Sr7CaPt2O12 (R32), at 600 K
functional: DFT (r2SCAN)
lattice thermal conductivity within one 100 nm grain (a): 1.7 W/(m K)
lattice thermal conductivity within one 100 nm grain (b): 1.7 W/(m K)
lattice thermal conductivity within one 100 nm grain (c): 2.1 W/(m K)

tetragonal In3AgP2Se2 (No. 115), 300 K
functional: r2SCAN+rVV10
lattice thermal conductivity within one 100 nm grain (a): 1.8 W/(m K)
lattice thermal conductivity within one 100 nm grain (b): 1.8 W/(m K)
lattice thermal conductivity within one 100 nm grain (c): 0.48 W/(m K)

orthorhombic AgNa3O2 (No. 72), 300 K
functional: DFT (r2SCAN)
lattice thermal conductivity within one 100 nm grain (a): 3.5 W/(m K)
lattice thermal conductivity within one 100 nm grain (b): 2.5 W/(m K)
lattice thermal conductivity within one 100 nm grain (c): 3.7 W/(m K)

rhombohedral TmRbO2 (No. 166), 600 K
functional: DFT (r2SCAN)
lattice thermal conductivity within one 100 nm grain (a): 4.1 W/(m K)
lattice thermal conductivity within one 100 nm grain (b): 4.1 W/(m K)
lattice thermal conductivity within one 100 nm grain (c): 1.9 W/(m K)